- Pd_5 on the (101) surface of α-cristobalite SiO2 bearing 4.9 F atoms per nm², putative global minimum, unreacted with the surface: GGA-PBEsol (remark: the same calculation in r2SCAN+rVV10 missed its lab check) E/atom above the bulk metal 2.24 eV, cluster binding energy per atom with respect to atoms in vacuum (> 0 if bound) 2.20 eV